Calculated properties

ordered Si0.5Ge0.5 (space group #1) by GGA-PBEsol -> computed width of the largest electronic gap close to EF 0.365 eV, computed HOMO-LUMO gap 0.365 eV; vs expt.: Si0.5Ge0.5 (alloy, amorphous): optical gap 1.45 eV (film, hydrogenated a-Si,Ge:H, about 50 at.% Ge, glow discharge, Tauc plot)
ordered Mg2Ge0.5Si0.5O4 (space group #156), Sn dopant on a Mg site (site 2 of 2), substitution level 1/8 by PBE0@PBE -> computed width of the largest electronic gap close to EF 3.220 eV, computed HOMO-LUMO gap 3.220 eV
clausthalite (PbSe), Bi dopant on a Pb site, substitution level 1/16 by r2SCAN+rVV10 -> computed width of the largest electronic gap close to EF 0.485 eV, computed HOMO-LUMO gap 0.000 eV; vs expt.: undoped PbSe (Fm-3m): band gap 0.27 eV (approximate)
ordered In0.4Ga0.6P0.4As0.6 (space group #8) by PBEsol0 -> computed width of the largest electronic gap close to EF 2.159 eV, computed HOMO-LUMO gap 2.159 eV